| formula | space group | system | functional | surface energy γ [J/m²] |
|---|---|---|---|---|
| Heusler Ni₂TiGa | - | (110)-oriented surface, no spin | PBEsol | 1.95 |
| Pb₂GeO₄ | P4₂/mbc | (100)-oriented surface | r²SCAN+rVV10 | 0.54 |
| ordered As₂Te₂.₅Se₀.₅ | Cm | (20-1)-oriented surface | r²SCAN+rVV10 | 0.29 |
| YFe₄Ge₂ | Pnnm | (010)-oriented surface | r²SCAN | 1.85 |